Calculated properties

Li2CdSiS2Se2 (Cc) was studied in DFT-LDA (remark: doubtful: it includes the strain energy of another functional's geometry), where its formation energy from the elements equals -0.95 eV per atom. Within HSE, Ag12Bi3Sn (P4/mmm) is found to have a calculated VBM–CBM gap of 0.00 eV. Within vdW-DF-C09, HfPtS6V (P312) is found to have a formation energy from the elements of -1.11 eV per atom. Within HSE, Mg2RuFeO6 (R3) (R3 order with 77% unlike pairs) (remark: doubtful) is found to have a maximum atom-resolved spin moment of 4.191 Bohr magnetons.